DFT results

regular As-As bond with an added Cl atom near the Al2O3/As-terminated In0.5Ga0.5As(001) interface, 1.2 Å into the In0.5Ga0.5As from interface 1, the upper As-terminated (001) face of In0.5Ga0.5As against Al2O3
functional: HISS
remark: one site in one model; one charge is only metastable; the passivant doesn't stay bonded at the defect; includes a wider rearrangement of the stack; the same calculation in HSE06 missed its lab check
ε(+2/0) − E_VBM, In0.5Ga0.5As: -0.33 eV
ε(+1/0) − E_VBM, In0.5Ga0.5As: -0.56 eV